{"formula": "Ba2SrMoO6", "sg": "I4/m, no. 87", "case": "n-type carriers", "xc": "HSE06 + spin-orbit coupling", "max. power factor/τ (Seebeck magnitude ≥ 100 μV/K, T = 300 K) [×10¹⁰ W/(m K² s)]": 11}
{"formula": "Ag2MgInF7", "sg": "Imma, no. 74", "xc": "r2SCAN meta-GGA", "percentage lattice strain Δa/a at 1% volume dilatation": 0.16, "percent change in lattice parameter b per 1% change in volume": 0.29, "percent change in lattice parameter c per 1% change in volume": 0.55}
{"formula": "wurtz-stannite Li2CdGeO4", "xc": "r2SCAN meta-GGA", "remark": "signs depend on the cell's orientation", "linear electro-optic coefficient r33 [pm/V]": -1.59, "linear electro-optic coefficient r23 [pm/V]": 0.98, "linear electro-optic coefficient r13 [pm/V]": 0.64, "linear electro-optic coefficient r42 [pm/V]": 0.48, "linear electro-optic coefficient r51 [pm/V]": 0.15}
{"formula": "Ag3BiSe4", "sg": "C2/m", "xc": "r2SCAN meta-GGA", "nearest-neighbour bond length d(Ag–Se) [angstrom]": 2.59, "nearest-neighbour bond length d(Bi–Se) [angstrom]": 2.90}
{"formula": "MgFeAlO4", "sg": "P4_122, no. 91", "case": "for T = 600 K", "xc": "r2SCAN+U", "frequency at 50% cumulative lattice thermal conductivity for 100 nm grains [cm-1]": 100, "frequency at 90% cumulative lattice thermal conductivity for 100 nm grains [cm-1]": 257}
{"formula": "delafossite CuRhO2", "xc": "r2SCAN meta-GGA", "wavenumber shift per unit pressure of the highest-lying mode [cm-1/GPa]": 4.6, "mode Grüneisen parameter γ of the highest optical phonon": 1.16, "min. Grüneisen γ (modes ≥ 50 cm-1)": -0.2, "modulus of volume elasticity [GPa]": 173}
{"formula": "CuPt-ordered GaAlAs2", "sg": "R3m, no. 160", "case": "positive charge carriers (holes)", "xc": "r2SCAN + spin-orbit coupling", "Seebeck coefficient at 900 K and a carrier concentration of 1e+18 cm⁻³ [uV/K]": 652, "Seebeck coefficient at 900 K and a carrier concentration of 1e+19 cm⁻³ [uV/K]": 456, "Seebeck coefficient at 900 K and a carrier concentration of 1e+20 cm⁻³ [uV/K]": 267, "Seebeck coefficient at 900 K and a carrier concentration of 1e+21 cm⁻³ [uV/K]": 118}
{"formula": "GeRuS", "sg": "Pmn2_1, no. 31", "case": "n-type carriers", "xc": "r2SCAN + spin-orbit coupling", "remark": "The undoped crystal's own electrons and holes change the coefficient by 10 μV/K or more up to 10¹⁸ per cm³ at 600 K and up to 10¹⁹ at 900 K, and the second set's often at heavier doping and lower temperature too. Those values hang on the gap, and on giving electrons and holes the same relaxation time. r2SCAN usually makes a gap too narrow. HSE06 gives these bands a gap of 1.34 eV", "Seebeck coefficient at 600 K and a carrier concentration of 1e+18 cm⁻³ [uV/K]": -634, "Seebeck coefficient at 600 K and a carrier concentration of 1e+19 cm⁻³ [uV/K]": -503, "Seebeck coefficient at 600 K and a carrier concentration of 1e+20 cm⁻³ [uV/K]": -311, "Seebeck coefficient at 600 K and a carrier concentration of 1e+21 cm⁻³ [uV/K]": -144}
{"formula": "BiCoSbO6", "sg": "P4_2nm, no. 102", "case": "for T = 300 K", "xc": "r2SCAN+U", "single-grain lattice thermal conductivity κ_l (a axis, 100 nm grain) [W/m-K]": 8.1, "intragrain lattice thermal conductivity along b for a grain size of 100 nm [W/m-K]": 8.1, "grain-interior phonon thermal conductivity parallel to c at 100 nm grain size [W/m-K]": 7.0}
{"formula": "Cd3ZnS4", "sg": "P-43m, no. 215", "xc": "r2SCAN meta-GGA", "temperature derivative of the valence band maximum energy at 300 K without thermal expansion [meV/K]": 0.18, "fixed-lattice zero-point renormalisation of the valence band edge [meV]": 53, "electron–phonon renormalisation of the valence band maximum at 300 K with fixed lattice parameters [meV]": 87}
{"formula": "Sr2GaAlS5", "sg": "Cmc21", "xc": "r2SCAN meta-GGA", "powder SHG coefficient [pm/V]": 3.85, "maximum SHG coefficient d for parallel pump and harmonic polarizations [pm/V]": 6.84, "Miller's rule coefficient Δ [pm/V]": 0.054}
{"formula": "ZnInAlTe3Se", "sg": "P1, no. 1", "xc": "r2SCAN+rVV10 and r2SCAN", "electron Fröhlich coupling constant": 0.528, "electron polaron binding energy E_p [meV]": 13, "effective mass of the electron polaron [m0]": 0.45, "hole Fröhlich coupling constant": 0.600, "binding energy E_pol of a hole polaron [meV]": 15, "average LO phonon energy [meV]": 26}